First-principles data

Crystal & Case & Method & Remark & E(slab with both reactants co-adsorbed) − E(slab) − ΣE(isolated molecules) [eV] & net energy change from isolated reactants to isolated products [eV] & Reaction energy from separated reactants to adsorbed products [eV] & Desorption energy E$_{des}$ of the volatile product [eV] \\
\hline
amorphous SiO$_2$ with a surface OH concentration of 4.1 × 10¹⁴ cm⁻² & etch step (*O)2SiF2 + HF(g) + MeOH(g) → (*O)SiF3 + *OH + CH3OH(g) (HF breaking the Si-O back bond, with MeOH as the proton's relay; once the site has reacted with 1 HF), at the Si that starts bonded to F at 1.57, F at 1.58, O at 1.60 and O at 1.61 Å, whose 1.61 Å bond breaks, 1.45 nm² cell & RPBE//r2SCAN+rVV10 & not checked against measurements; one patch of a glass that a learned potential made; one site of one small amorphous model; the surface is metastable, as it has a lower form & -0.75 & -0.46 & -0.53 & 0.07 \\